DFT results

r2SCAN on HSE06 geometries gives substitutional tin paired with substitutional zinc in diamond cubic silicon (charge -1, spin 1/2, about C3v symmetry, nucleus: Si with 4 Si at 2.35 to 2.36 Å, 7.67 Å from the atom with the most spin, mean of 3 alike) a net spin on the atom (in its Voronoi cell) of 0.014 electrons. DD-PBE0 on HSE06 geometries gives interstitial W in 4H-SiC [P63mc] (4H polytype, charge +3, spin 1/2, about Cs symmetry, nucleus: Si with 4 C at 1.83 to 1.99 Å and 1 W at 2.50 Å, 2.5 Å from the atom with the most spin, mean of 2 alike) a net spin on the atom (in its Voronoi cell) of 0.026 electrons.